DFT results

When tetragonal ordered Cs₀.₅K₀.₅NaSe in P4mm is calculated with r2SCAN, the mean lattice thermal conductivity at 300 K is 0.770 W/(m K), the lattice thermal conductivity across the c axis at 300 K is 0.939 W/(m K), the lattice thermal conductivity along the c axis at 300 K is 0.432 W/(m K) and the mean lattice thermal conductivity at 300 K with a single isotope of each element is 0.772 W/(m K).

We ran HSE06 on rhombohedral ordered Hg₀.₂₅Cd₀.₇₅S₀.₅Se₀.₅ in R3m and found that its density is 5.773 g/cm³, its mean distance to the nearest neighbour is 2.591 Å, its lattice constant a is 4.258 Å, its lattice constant c is 41.76 Å and its mean distance from the Hg site to its first shell of neighbours is 2.559 Å.

When orthorhombic W₂Ta in Cmcm (with the lattice vectors of W₂Mo) is calculated with LAK, the density of states within about 0.2 eV of the Fermi level is 0.403 states/eV per atom.

We ran rVV10 on SnGe5P6 in Cm (at 1.5 GPa) and found that its calculated band gap is 0.00 eV.

We ran PET-MAD-S 1.6 (machine-learned potential) on orthorhombic B₃PAsSb in Imm2 and found that its elastic Debye temperature is 643.1 K.

We ran LDA on monoclinic ordered MgTe₀.₅S₀.₅ in Cm and found that its calculated band gap is 2.03 eV.

We ran PBEsol on tetragonal ordered Cd₀.₂Hg₀.₄Zn₀.₄S in I-4m2 and found that its volume is 22.6 Å³ per atom.

We ran PET-MAD-S 1.6 (machine-learned potential) on trigonal Ga₃N₂As in P3m1 ((10-10) biaxial strain, ε = -2%) and found that its volume is 14.3 Å³ per atom.

We ran SevenNet-l3i5 (machine-learned potential) on rhombohedral FeZn₅ in R32 (remark: not the ground state) and found that its shear modulus (Hill average) is 26.24 GPa, its Young's modulus (Hill average) is 72.25 GPa, its elastic constant C11 is 129.4 GPa, its elastic constant C12 is 84.89 GPa, its elastic constant C13 is 76.66 GPa and its elastic constant C33 is 144.6 GPa.

We ran vdW-DF2 on tetragonal Au₅InF₈ in I-4m2 and found that its volume is 15.9 Å³ per atom.

When monoclinic InAlSe₃ in C2/m (at a pressure of 3 GPa) is calculated with r²SCAN+D3(BJ), the lattice constant a is 12.82 Å, the lattice constant b is 3.812 Å, the lattice constant c is 10.02 Å, the density is 5.153 g/cm³, the mean distance to the nearest neighbour is 2.420 Å and the shortest distance from Se to its first shell of neighbours is 2.319 Å.

We ran HISS+SOC on tetragonal Ta₂Ag in P4/nmm and found that its calculated band gap is 0.00 eV.

We ran r2SCAN on orthorhombic ordered AlP₀.₄Sb₀.₆ in Imm2 and found that its calculated band gap is 1.02 eV.

When orthorhombic LaYPdCu in Amm2 is calculated with MACE-MPA-0 (machine-learned potential), the volume is 24.0 Å³ per atom.

We ran SevenNet-0 (machine-learned potential) on rhombohedral Cu₂GaBiO₆ in R3 and found that its shear modulus (Hill average) is 32.56 GPa, its Young's modulus (Hill average) is 90.41 GPa, its elastic constant C11 is 203.2 GPa, its elastic constant C12 is 136.3 GPa, its elastic constant C13 is 96.10 GPa and its elastic constant C33 is 170.5 GPa.

We ran PBEsol on tetragonal CsNa₂SbSe₄ in I-42m and found that its hole mass (harmonic mean over directions) is 1.854 m_e, its shear modulus (Hill average) is 7.10 GPa, its Young's modulus (Hill average) is 18.82 GPa, its elastic constant C11 is 37.51 GPa, its elastic constant C12 is 18.02 GPa and its elastic constant C13 is 10.56 GPa.